First-principles data

| compound | symmetry | theory | formation energy [eV per atom] |
|---|---|---|---|
| Rb2Cu2NpTe4 | C2/m | r²SCAN+rVV10 | -0.91 |
| Pd13Sb2 | P-1 | r²SCAN | -0.26 |
| US2I2 | C2/m | r²SCAN+rVV10 | -1.12 |
| ZrInSn | Cmcm | r²SCAN | -0.42 |
| Ag3MnSe4 | I-42m | r²SCAN+rVV10 | -0.17 |
| Na2TlGaBr4 | P2/m | r²SCAN+rVV10 | -1.23 |
| Sc6Ge2SbS3 | C2/m | r²SCAN | -1.53 |
| NaCdAs | Pnma | r²SCAN | -0.51 |
| Ta3Nb2W4 | C2/m | r²SCAN | -0.07 |
| La2IrPd3Al4 | P-4m2 | r²SCAN | -0.90 |
| Ti3ZnN | P63/mmc | r²SCAN | -0.91 |
| CdPdBr5 | C2/c | r²SCAN+rVV10 | -0.60 |